Computed values

DFT-LDA run on P1 Ru1 S1 (space group P21/c), (100) slab, film 5.3 angstroms in thickness finished: ionization potential (IP) = 5.2 eV
DSH run on Ca2 Sr1 Te3 (space group P-3m1), phosphorus dopant on a tellurium site (P(Te)) (next to 6 Ca), P doping level: 16.7% (remark: doubtful) finished: calculated widest DOS gap near the Fermi level EF = 1.283 eV
DFT-LDA run on Cd2 Hg1 Mg3 S6 (space group Cm), neutral magnesium vacancy (V(Mg)) (site 2 of 3), 36 atoms per supercell, pure elements as reference (remark: doubtful: it includes the strain energy of another functional's geometry) finished: formation enthalpy = 5.8 eV
WC run on Au3 Ba2 O6 Sr1 (space group C2/m) finished: average DOS within approximately ±0.4 eV of the Fermi level = 1.041 states/eV per atom, ΔH_mix relative to BaAuO2 (R-3m) and SrAuO2 (R-3m) = 0.920 meV/atom
DFT-LDA run on Ca2Sb2O7 (space group Imma), P substituting for O (2-fold site), 1 in 28 finished: calculated energy of the lowest unoccupied state relative to the highest occupied state = 0.168 eV
HISS run on Pd2 Ti1 (space group I4/mmm) finished: average DOS within approximately ±0.2 eV of the Fermi level = 0.425 states/eV per atom, ⟨vF⟩ = 4.207 10⁵ m/s
rVV10 run on C2 Nb1 Sc1 (space group P63/mmc), tungsten dopant on a scandium site (W(Sc)), 1 in every 8 substituted (remark: doubtful: it includes the strain energy of another functional's geometry) finished: substitution energy E_sub = 0.8 eV
r²SCAN run on Bi2 Hf4 P1 Sb1 (space group P-3m1), arsenic dopant on an antimony site (As(Sb)), 1 in every 4 substituted (remark: doubtful) finished: substitution energy E_sub = -1.7 eV
HSE run on InAlBP3 (space group P3m1), (11-20) surface, 7.4 Å film finished: calculated direct band gap = 1.633 eV
r²SCAN+rVV10 run on C1 N3 Nb2 Ti2 (space group P4mm), (110) slab, film 6.5 angstroms in thickness finished: electron work function = 3.0 eV
r²SCAN run on Sr2SbNO3 (space group Cmcm) finished: V/N = 15 Å^3/atom
DFT-LDA run on ordered In0.8Al0.2N (space group Cm), (010) slab, film 6.9 angstroms in thickness finished: calculated band gap = 0.6 eV